DFT results

At the DFT (LDA) level, C15 SrIr₂ shows a density of states within about 0.2 eV of the Fermi energy of 1.096 states/eV per atom. According to rSCAN, TaNb₃ [Fm3̄m, #225] (under biaxial strain of +2% in the (001) plane) has a density of states within about 0.2 eV of the Fermi energy of 1.405 states/eV per atom and an average Fermi velocity of 5.383 10⁵ m/s. At the DFT (LDA) level, Re₂S₃Se [P3m1, #156] shows a density of states within about 0.2 eV of the Fermi energy of 0.744 states/eV per atom. At the DFT (PBEsol) level, NaSn2As2 [R-3m] (+1.2% uniaxial strain along [1-100]) shows a density of states within about 0.2 eV of the Fermi energy of 0.309 states/eV per atom, an E_strained − E_unstrained of 0.602 meV/atom and a uniaxial stress σ (positive in tension) of 0.614 GPa.